DFT results

EuCo3O6 [C2/m]
functional: r2SCAN+U
number of 2p electrons per oxygen atom in filled states: 4.9
normalized first moment of the occupied O 2p projected density of states about EF: -3.45 eV

trigonal Ti₃SiCN [P3̄m1, No. 164]
functional: r²SCAN
number of 3d electrons per titanium atom in filled states: 2.8
normalized first moment of the occupied Ti 3d projected density of states about EF: -3.05 eV
number of 3p electrons per silicon atom in filled states: 2.9
normalized first moment of the occupied Si 3p projected density of states about EF: -3.49 eV
number of 2p electrons per carbon atom in filled states: 3.3
normalized first moment of the occupied C 2p projected density of states about EF: -3.45 eV